Formula & Space group & System & Theory & Result \\
\hline
α-rubidium telluride & #62 & (0 1 0) face, thickness t = 5.5 Å & PBEsol & calculated lowest direct bandgap 1.534 eV \\
BiCa$_{2}$Pb$_{2}$SSb & #107 & - & r2SCAN & harmonic mean of the directional hole effective masses 0.406 m0 \\